DFT results

| Crystal | Space group | Case | Functional | Result |
|---|---|---|---|---|
| MnPSe3 | - | sheet, on the lattice of MnPS3 | GGA-PBE | E_vac − E_F 4.60 eV |
| CuBiOTe | P4/nmm | -1% isotropic strain within the (001) plane | GGA-PBE | strain-induced change in total energy 1.626 meV atom⁻¹; average in-plane stress (tensile positive) -1.210 GPa |
| SrPd2As2 | P4/nmm | - | GGA-PBEsol | density ρ 7.688 g/cm3; average nearest-neighbour interatomic distance 2.675 Å; lattice constant a 4.401 Å; c-axis lattice parameter 10.04 Å; average Pd-site bond length (first coordination sphere) 2.535 Å |
| Cd2AsCl | R3m | -1.2% isotropic strain within the (0001) plane | GGA-PBEsol | lattice constant a 4.363 Å; c-axis lattice parameter 20.70 Å; density ρ 4.895 g/cm3; average nearest-neighbour interatomic distance 2.589 Å; minimum first-shell distance around Cl 2.757 Å; d_max from Cl to its first coordination shell 2.973 Å |